- chalcopyrite AgAlTe2, substitutional titanium impurity at the aluminum site, 1 out of 8: PBEsol cell spin magnetic moment 1 Bohr magnetons, highest spin moment of any atom 0.856 Bohr magnetons
- (010)-oriented NiCo2Se4 surface in No. 12, thickness t = 8.9 Å: PBEsol average nearest-neighbor distance ⟨dNN⟩ 2.278 Å, film thickness measured between the outermost atomic centers 7.502 Å, minimum distance between any two atoms 2.190 Å